[r2SCAN+rVV10] Zr2Bi(112) slab (I4/mmm, tetragonal): γ_surf = 1.31 J m⁻²
[r2SCAN] SrCu2Al2(104) slab (I4/mmm, tetragonal): γ_surf = 1.09 J m⁻²
[r2SCAN+rVV10] UO2(SO4) (P21/c), (011) surface: γ_surf = 0.51 J m⁻²
[r2SCAN] BaCu7HgIn7O16(20-1) slab (C2/m, monoclinic) (remark: may be polar): γ_surf = 0.68 J m⁻²